First-principles data

| crystal | space group | functional | result |
|---|---|---|---|
| Li3MnO4 | Pmn21 | r2SCAN+U | site moments (Mn) 1.58 μB |
| MnRuP | #189 | DFT (r2SCAN) | site moments (Mn) 3.75 μB; site moments (Ru) 0.26 μB |
| Na2PbVBr6 | R3 | r2SCAN+U+rVV10 | site moments (V) 2.60 μB |
| YbRuRhGe2 | #119 | DFT (r2SCAN) | site moments (Yb) 0.20 μB |
| Na3CeTi2Se6 | #12 | DFT (r2SCAN) | site moments (Ce) 0.99 μB; site moments (Ti) 0.88 μB |
| Na2Mn(CO3)(PO4) | #11 | r2SCAN+U | site moments (Mn) 3.44 μB |
| Ca3Ni6PdPt2 | #166 | DFT (r2SCAN) | site moments (Ni) 0.55 μB; site moments (Pd) 0.05 μB; site moments (Pt) 0.17 μB |
| Rb2K3PuO6 | #12 | r2SCAN+U | site moments (Pu) 1.30 μB |
| Ca3Ce2PaP6 | #12 | DFT (r2SCAN) | site moments (Ce) 0.57 μB |
| Y8RhCu2 | #12 | DFT (r2SCAN) | site moments (Rh) 0.03 μB |
| LiTlPuCl5 | #15 | r2SCAN+U | site moments (Pu) 4.72 μB |
| MnIrGe2 | Pmmn | DFT (r2SCAN) | site moments (Mn) 3.24 μB; site moments (Ir) 0.12 μB |
| Fe6NiRh5 | #71 | DFT (r2SCAN) | site moments (Ni) 0.74 μB |
| Cr2AsO6 | P42/mnm | r2SCAN+U | site moments (Cr) 2.15 μB |
| FeNi4Pt | C2/m | DFT (r2SCAN) | site moments (Fe) 3.20 μB; site moments (Pt) 0.38 μB |
| La3FeCu | #12 | DFT (r2SCAN) | site moments (Fe) 2.55 μB |
| Sc6GaAs2 | P-62m | DFT (r2SCAN) | site moments (Ga) -0.08 μB; site moments (As) -0.03 μB |
| CrCoB | #69 | DFT (r2SCAN) | site moments (Co) 1.12 μB |
| PaPuBr6 | C2/m | r2SCAN+rVV10 | site moments (Pa) 1.29 μB; site moments (Pu) 5.24 μB |
| CsPb2PuBr8 | #10 | r2SCAN+rVV10 | site moments (Pu) 4.80 μB |
| RbCdFe2Br8 | #12 | r2SCAN+U+rVV10 | site moments (Fe) 3.72 μB |
| cubic double perovskite Ba2MgReO6 | - | DFT (r2SCAN) | site moments (Re) 0.47 μB |
| RbBaCrO4 | #62 | r2SCAN+U | site moments (Cr) 0.77 μB |
| InPuSn2Cl8 | #2 | r2SCAN+U | site moments (Pu) 4.72 μB |